Formula & Space group & Case & Functional & Change in volume [%] \\
\hline
TiWO$_{5}$ & I4mm & pressure: 6 GPa & PBE & -4.458 \\
CaSc$_{2}$NbO$_{6}$ & R32 & pressure: 3 GPa & PBE & -2.658 \\
In$_{2}$PI & P3m1 & pressure: 1.5 GPa & PBE+D3(BJ) & -5.014 \\
In2PSb & R3m & at 4 GPa & PBEsol & -6.307 \\
SrHfP$_{2}$ & R$\bar{3}$m & pressure: 0.5 GPa & PBEsol & -0.596 \\
trigonal Te & P3221 & at 1 GPa & PBE+D3(BJ) & -2.650 \\
Cd$_{2}$SnMgO$_{4}$ & P4mm & pressure: 10 GPa & PBE & -15.08 \\
ScPb$_{2}$SbO$_{6}$ & P4/mmm & pressure: 6 GPa & PBE & -3.819 \\
geikielite (MgTiO$_{3}$) & - & pressure: 9 GPa & PBEsol & -4.643 \\
Ti$_{2}$Sn & P6$_{3}$/mmc & pressure: 5 GPa & PBEsol & -3.571 \\
Bi-I & - & pressure: 4.5 GPa & PBE & -10.48 \\
SnZrS2 & R-3m & at 0.5 GPa & PBEsol & -0.995 \\